Calculated properties

At the r²SCAN+U level, CoGa2Na2O6 (space group C2/m) shows a formation energy from the elements of -1.80 eV/atom. At the DFT (r2SCAN) level, CaZrSiO5 (space group C2/c) shows a mean Bader charge on calcium atoms of 1.65 e, a mean Bader charge on zirconium atoms of 2.72 e, a mean Bader charge on silicon atoms of 3.31 e and a mean Bader charge on oxygen atoms of -1.54 e. According to DFT (r2SCAN), Sc4Ge2O (space group I4/mmm) has a bulk modulus K of 103 GPa. At the DFT (r2SCAN) level, CoMn2Ti (space group F-43m) shows a real part of the dielectric function at 633 nm of 2.4 and an imaginary part of the dielectric function at 633 nm of 29. According to DFT (r2SCAN), LiSi2Th2 (space group P4/mbm) has a mean Bader charge on lithium atoms of 0.85 e, a mean Bader charge on thorium atoms of 1.16 e and a mean Bader charge on silicon atoms of -1.59 e. At the DFT (r2SCAN) level, GaIn2Zn (space group P4/mmm) shows a formation energy from the elements of 0.12 eV/atom. According to DFT (r2SCAN), CaGe (space group Cmcm) has an average volume of calcium atoms by Bader partitioning of 15.3 Å^3 and an average volume of germanium atoms by Bader partitioning of 34.0 Å^3. According to DFT (r2SCAN), AgLa4Pd (space group P4/mcc) has an occupation n_4d per Ag atom of 9.7 and an EF-referenced center of mass of the occupied Ag 4d partial DOS of -5.20 eV.